Calculated properties

r²SCAN run on defect complex of an oxygen vacancy and an added fluorine atom near the a-HfO2/a-InGaZnO4 heterointerface, in the amorphous InGaZnO4, 6.3 Å away from interface 1 (remark: one site in one model; a nearby site is lower; a lower state of another sort isn't counted; a lower structure may be missing; not checked against measurements) finished: binding energy (positive if bound) relative to interstitial F 5.0 Å into the amorphous InGaZnO4 (Fermi level at the VBM of amorphous InGaZnO4) = 1.97 eV, binding energy (positive if bound) relative to interstitial F 5.0 Å into the amorphous InGaZnO4 (Fermi level at mid-gap of amorphous InGaZnO4) = 1.97 eV, binding energy (positive if bound) relative to interstitial F 5.0 Å into the amorphous InGaZnO4 (Fermi level at the CBM of amorphous InGaZnO4) = 1.97 eV